Calculated properties

Au2 Sr1 (space group Fd$\bar{3}$m) | PBEsol | lowest zone-centre optic mode frequency (negative when imaginary): 55.76 cm-1
ordered Mg$_{0.5}$Hg$_{0.5}$S (space group Pmc2$_1$) | PBEsol | lowest zone-centre optic mode frequency (negative when imaginary): 24.70 cm-1
CaMg2N2O8 (space group P-3) | PBEsol | lowest zone-centre optic mode frequency (negative when imaginary): -153.0 cm-1 | mean electronic dielectric constant ε$_∞$: 2.715 | n$_∞$ (orientational average): 1.648 | birefringence (n$_e$ − n$_o$): -0.003
Br6 Li2 Rb1 Sb1 (space group R$\bar{3}$) | PET-MAD-S 1.6 (machine-learned potential) | lowest zone-centre optic mode frequency (negative when imaginary): 38.16 cm-1
Au1 Ba1 Ga3 (space group I4mm) | PET-MAD-S 1.6 (machine-learned potential) | lowest zone-centre optic mode frequency (negative when imaginary): 64.98 cm-1
Ag4 Cl5 Li1 (space group I4/m) | PBEsol | lowest zone-centre optic mode frequency (negative when imaginary): 35.46 cm-1
SrAg2PbS4 (space group I222), on the lattice of SrAg2GeS4 | r2SCAN | lowest zone-centre optic mode frequency (negative when imaginary): 51.09 cm-1
rhombohedral barium metatitanate, ε_[1$\bar{1}$00] = -2.4%, uniaxial | r2SCAN | lowest zone-centre optic mode frequency (negative when imaginary): 160.7 cm-1
B2 Hf1 Ir2 (space group I4/mmm) | PBEsol | lowest zone-centre optic mode frequency (negative when imaginary): 104.2 cm-1
Hf1 Na1 S2 (space group R$\bar{3}$m) | PBEsol | lowest zone-centre optic mode frequency (negative when imaginary): 138.1 cm-1
Ag2 S1 Se2 Sn1 (space group Cmc2$_1$) | r2SCAN | lowest zone-centre optic mode frequency (negative when imaginary): 23.84 cm-1 | lattice thermal conductivity (κ$_{xx}$ + κ$_{yy}$ + κ$_{zz}$)/3 at 300 K: 0.451 W m-1 K-1 | orientation-averaged phonon thermal conductivity at 300 K for isotopically pure material: 0.451 W m-1 K-1
C1 In1 O1 Sc1 (space group R$\bar{3}$m) | SevenNet-0 (machine-learned potential) | lowest zone-centre optic mode frequency (negative when imaginary): 46.35 cm-1
RbFeSe2 (space group I-4m2) | HSE06 (remark: not the ground state; doubtful: it relaxed to a cell whose proportions differ from the given one's by over 8%) | lowest zone-centre optic mode frequency (negative when imaginary): 66.13 cm-1
ordered Mg$_{0.25}$Hg$_{0.75}$O (space group Cmcm) | MACE-MPA-0 (machine-learned potential) (remark: doubtful: it relaxed to a cell whose proportions differ from the given one's by over 8%) | lowest zone-centre optic mode frequency (negative when imaginary): 20.70 cm-1
NiPtCu8 (space group P4/m), +0.8% biaxial strain in the (001) plane | r2SCAN | lowest zone-centre optic mode frequency (negative when imaginary): 111.2 cm-1
Ba2SbBr (space group R-3m) | r2SCAN | lowest zone-centre optic mode frequency (negative when imaginary): 60.77 cm-1 | lattice thermal conductivity (κ$_{xx}$ + κ$_{yy}$ + κ$_{zz}$)/3 at 300 K: 1.180 W m-1 K-1 | phonon thermal conductivity perpendicular to the c-axis at 300 K: 1.399 W m-1 K-1 | c-axis κ$_{lat}$ at 300 K: 0.740 W m-1 K-1 | orientation-averaged phonon thermal conductivity at 300 K for isotopically pure material: 1.184 W m-1 K-1
KNa2VO4 (space group I-42m) | PBEsol | lowest zone-centre optic mode frequency (negative when imaginary): 106.3 cm-1 | mean electronic dielectric constant ε$_∞$: 2.858 | n$_∞$ (orientational average): 1.691 | birefringence (n$_e$ − n$_o$): 0.006
As1 F4 Tl1 (space group C2) | PBEsol | lowest zone-centre optic mode frequency (negative when imaginary): 41.95 cm-1 | mean electronic dielectric constant ε$_∞$: 2.732 | n$_∞$ (orientational average): 1.653
As1 Hg1 I3 Zn2 (space group Pm), (010) in-plane biaxial strain of +2.4% | HSE06 | lowest zone-centre optic mode frequency (negative when imaginary): 24.94 cm-1
ordered RbTa$_{0.75}$Nb$_{0.25}$O$_3$ (space group Im$\bar{3}$m) | PBEsol | lowest zone-centre optic mode frequency (negative when imaginary): -147.3 cm-1 | mean electronic dielectric constant ε$_∞$: 5.975 | n$_∞$ (orientational average): 2.445 | birefringence (n$_e$ − n$_o$): 0.000
MoIr5 (space group Cmmm) | r2SCAN | lowest zone-centre optic mode frequency (negative when imaginary): 96.30 cm-1
Br1 Sb1 Te1 (space group P3m1), in the TeAsBr lattice | rev-vdW-DF2 | lowest zone-centre optic mode frequency (negative when imaginary): 87.30 cm-1
Cs2NaInF6 (space group Fm-3m) | revPBE0 | lowest zone-centre optic mode frequency (negative when imaginary): 64.91 cm-1
Ti3Fe2Zn (space group P4/mmm) | PBEsol | lowest zone-centre optic mode frequency (negative when imaginary): 91.56 cm-1